According to HSE06 ΔSCF on r2SCAN+rVV10 geometries, a surface F atom (bonded to Hf, and to Al of the adsorbate; 0.1 Å above the adsorbate-free surface's top heavy atom) beside intact adsorbed AlMe3 on fluorinated (-111) facet of m-HfO2 (θ_F = 18.3 nm⁻²) (surface coverage 0.76 nm⁻²) (remark: its lab check passed, but had no case like this; the surface is metastable, as it has a lower form; partly dissociated, with a bond stretched by over 18%; at best metastable, as a reacted form is lower; a bond of the surface opens) has a F 1s core ionization energy (relative to the vacuum level of the surface with no adsorbate, calibrated using one experimental peak) of 693.10 eV.